First-principles data

When the removal of one surface atom as SiCl(g) on (000-1) face of 4H-SiC with one H on each top C atom, after adsorbing 2.0 HCl units per nm² (surface unit cell of 0.98 nm²) is calculated with rev-vdW-DF2//r2SCAN+rVV10 (remark: not checked against measurements; a rebuilt layer, which a real surface needn't reach; an upper bound; on the hexagonally stacked one of this polytype's two terraces), the energy required for removal at the least strongly held site found, any ligands being taken from the surface is 8.73 eV.